the manganese nickel germanide MnNi2Ge2 (No. 63) (-3% biaxial strain in the (100) plane, other dimensions held) was studied in LDA (remark: doubtful), where its average DOS within approximately ±0.2 eV of the Fermi level equals 1.388 states/eV per atom, its strain energy per atom equals 26.59 meV atom⁻¹ and its avg. in-plane stress (+ = tension) equals -11.86 GPa.

Within PBE, the titanium molybdenum carbide Ti4MoC5 (No. 166) (+1.5% uniaxial strain along [0001]) is found to have an average DOS within approximately ±0.2 eV of the Fermi level of 0.241 states/eV per atom, a strain energy per atom of 3.016 meV atom⁻¹ and a σ (uniaxial, tension positive) of 6.562 GPa.

the lead phosphide PbP (No. 123) was studied in r2SCAN+D3(BJ), where its average DOS within approximately ±0.2 eV of the Fermi level equals 0.501 states/eV per atom.

the platinum nickel arsenide Pt3Ni3As2 (No. 115) was studied in LDA, where its average DOS within approximately ±0.2 eV of the Fermi level equals 1.017 states/eV per atom.